| Compound | Space group | Functional | Result |
|---|---|---|---|
| ScSbTe3 | Pnma, orthorhombic | HSE06+D3 | computed Eg^dir 1.13 eV; computed band-gap energy (incl. SOC) 0.89 eV; ρ 6.08 g/cm^3 |
| usovite-type Ba2CaCoV2F14 | - | r2SCAN+U | volume per atom 13.7 Å³/atom |